At the G₀W₀@r2SCAN level, Ti8C2N3 (C2/m, no. 12) shows a lifetime of electrons at 2 eV by G0W0 of 4.8 fs, an inelastic mean free path of electrons at 2 eV by G0W0 of 0.9 nm, an inelastic mean free path of electrons at 5 eV by G0W0 of 0.2 nm, a lifetime of holes at 2 eV by G0W0 of 4.0 fs and an inelastic mean free path of holes at 2 eV by G0W0 of 0.7 nm.

At the r2SCAN+rVV10 level, a (001)-oriented surface of SnHgCu2Te4 (I-42m, no. 121) shows an ionization energy of 4.80 eV.

According to BSE on r2SCAN, Sr2NCl (strontium nitride chloride) (R-3m, no. 166) has a linear dichroism of the N K edge of 1.79 Mb and a depth of the N K edge's first peak under the conduction band by the Bethe-Salpeter equation of -1.0 eV.

According to HSE06, Y3SbO7 (Cmcm, no. 63) has a theoretical least direct gap of 5.24 eV, a density of 5.76 g/cm³ and an energy above competing phases of -49 meV/atom.

According to r2SCAN, from the Fermi surface, RuNi3Si4 (Pm, no. 6) has a mean plasma frequency of 3.56 eV.

According to r2SCAN+rVV10, Hg3TeS2 (Cc, no. 9) has a bulk modulus of 54 GPa.

According to r2SCAN, K2Sr(SO4)2 (R-3m) has a volume of 13.8 Å³/atom.

At the r2SCAN level, ZnInPSe (R3m) shows a shear modulus of 31 GPa and a Young's modulus of 80 GPa.

According to r2SCANh, double perovskite Sr2AlTaO6 (Fm-3m) has a theoretical least direct gap of 5.07 eV, a theoretical band gap with spin-orbit coupling of 4.96 eV, a density of 6.78 g/cm³ and an energy above competing phases of -56 meV/atom.

According to HSE06, Mg2OTe (Pmmn, no. 59) has a theoretical band gap of 2.56 eV.

At the Boltzmann equation in r2SCAN level, SnGa2MgN4 (I-42m, no. 121) shows a share of the lattice thermal conductivity that is tunnelling between modes at 300 K by the Boltzmann equation in r2SCAN of 0.22 %, a ratio of the best direction's lattice thermal conductivity to the worst's at 300 K by the Boltzmann equation in r2SCAN of 1.04, a lattice thermal conductivity in its worst direction at 300 K by the Boltzmann equation in r2SCAN of 67.44 W/(m K), a mean width of the phonons, as a share of their frequency, at 300 K by the Boltzmann equation in r2SCAN of 0.41 % and a mean lattice thermal conductivity in r2SCAN at 300 K of 68.2 W/(m K).

According to r2SCAN+rVV10, Sn2P2Se6 (tin selenohypodiphosphate) (P21/c, no. 14) has a density of 4.97 g/cm³, an energy above competing phases of 12 meV/atom and a cohesive energy of 3.32 eV/atom. Measurements on it find a density of 5.056 g/cm³ (single crystal, calculated from X-ray cell).

At the r2SCAN level, wurtz-stannite MgCu2SiS4 shows a lattice thermal conductivity along a at 300 K by the Boltzmann equation in r2SCAN of 5.38 W/(m K), a lattice thermal conductivity along b at 300 K by the Boltzmann equation in r2SCAN of 4.15 W/(m K), a lattice thermal conductivity along c at 300 K by the Boltzmann equation in r2SCAN of 4.99 W/(m K), a free path beyond which half of the heat is carried at 300 K by the Boltzmann equation in r2SCAN of 137.0 nm, a mean lattice thermal conductivity with one isotope of each element at 300 K by the Boltzmann equation in r2SCAN of 4.87 W/(m K) and a share of the heat-carrying phonons' scattering that is by four-phonon collisions at 300 K by the Boltzmann equation in r2SCAN of 10.9 %.

According to r2SCAN, the (110) surface of Bi3SbO7 (P-1) (remark: may be polar) has a surface energy of 0.72 J/m2.

At the r2SCAN+rVV10 level, the (310) surface of PdAg2S (Cmcm) shows a work function of 4.53 eV.

According to vdW-DF3-opt2, Nb2S (P4/nmm, no. 129) has a density of 7.12 g/cm³, an energy above competing phases of 35 meV/atom and a states at Fermi level of 0.70 per eV per atom.

According to r2SCAN, Mo2C (P-31m) has a volume of 12.4 Å³/atom.

At the r2SCAN+rVV10 level, ZrGe2O6 (P42/mnm, no. 136) (temperature: 300, grain: 20) shows a lattice thermal conductivity along c at 300 K by the Boltzmann equation in r2SCAN of 11.37 W/(m K).

According to r2SCAN, Zn3SeS2 (Cc) has a lattice thermal conductivity along a at 300 K by the Boltzmann equation in r2SCAN of 18.84 W/(m K), a lattice thermal conductivity along b at 300 K by the Boltzmann equation in r2SCAN of 16.36 W/(m K), a lattice thermal conductivity along c at 300 K by the Boltzmann equation in r2SCAN of 18.95 W/(m K), a free path beyond which half of the heat is carried at 300 K by the Boltzmann equation in r2SCAN of 212.6 nm, a mean lattice thermal conductivity with one isotope of each element at 300 K by the Boltzmann equation in r2SCAN of 18.80 W/(m K) and a share of the heat-carrying phonons' scattering that is by four-phonon collisions at 300 K by the Boltzmann equation in r2SCAN of 14.9 %.

At the an independent-particle absorption spectrum (r2SCAN, shifted to HSE06's gap) level, gamma-C2S (gap: HSE06, wavelength: 589, thickness: 500) shows a theoretical height of the onset of absorption above the band gap of 0.58 eV, a refractive index at 589 nm of 1.67 and a birefringence at 589 nm of 0.008. Experimentally, it has a refractive index of 1.64 (γ, at 589 nm, least principal value) and a size of the birefringence of 0.012 (γ).

According to r2SCAN, In2Ag3K (Cmcm, no. 63) has a bulk modulus of 40 GPa.

At the Boltzmann equation in r2SCAN level, V2Si2O7 (P-1, no. 2) shows a share of the lattice thermal conductivity that is tunnelling between modes at 300 K by the Boltzmann equation in r2SCAN of 5.99 % and a mean width of the phonons, as a share of their frequency, in r2SCAN at 300 K of 2.2 %.

According to r2SCAN, GaCu2Sr (R-3m, no. 166) has an energy of formation of -0.28 eV/atom.

According to HSE06, ScAsS (P21/m) has a theoretical band gap of 0.00 eV.

According to r2SCAN+rVV10, Cu2SiTe3 (Cc, no. 9) has a lattice thermal conductivity in its best direction at 300 K by the Boltzmann equation in r2SCAN of 7.20 W/(m K).

According to r2SCAN, tetragonal AGS has an electronic permittivity by r2SCAN of 6.22. Measurements on it find an electronic permittivity of 5.7 (chalcopyrite).

According to r2SCAN, a (11-23)-oriented surface of Mn3TeO6 (manganese orthotellurate) (R-3, no. 148) (remark: may be polar) has a surface energy of 0.67 J/m2.

According to r2SCAN+rVV10, a (103)-oriented surface of Pd3Ca2 (Immm, no. 71) has a work function of 3.26 eV.

At the r2SCAN level, LiAl(CN2)2 (Pbcn) shows a bulk modulus of 105 GPa.

According to r2SCAN, a (110)-oriented surface of Ag5Mg2Li5 (C2/m, no. 12) has a work function of 3.02 eV.

At the r2SCAN level, ZnCa3 (Cmcm, no. 63) shows a largest atomic moment of 0.10 μB, a magnetisation of 0.01 T and a size of the spin polarisation at Fermi level of 3 %.

According to r2SCAN, Ga3CuAs2Te2 (C2, no. 5) (temperature: 300) has a lattice thermal conductivity in its best direction at 300 K by the Boltzmann equation in r2SCAN of 12.43 W/(m K), a mean lattice thermal conductivity with one isotope of each element at 300 K by the Boltzmann equation in r2SCAN of 11.94 W/(m K), a share of the heat-carrying phonons' scattering that is by four-phonon collisions at 300 K by the Boltzmann equation in r2SCAN of 9.2 %, a free path beyond which half of the heat is carried at 300 K by the Boltzmann equation in r2SCAN of 138.0 nm, a lattice thermal conductivity along a at 300 K by the Boltzmann equation in r2SCAN of 12.43 W/(m K) and a lattice thermal conductivity along b at 300 K by the Boltzmann equation in r2SCAN of 11.63 W/(m K).